Computed values

crystal; case; method; remark; segregation energy from an interstitial site in bulk Cu (negative if bound) (most stable site) [eV]
C at the Σ17 (410)[001] symmetric tilt grain boundary in fcc Cu; one solute atom per 0.79 nm²; RPBE; the same calculation in r2SCAN missed its lab check; -0.75